pyrochlore Lu2Ti2O7 [Fd-3m] by DFT-r2SCAN => shear modulus G 112 GPa, Young's modulus E 284 GPa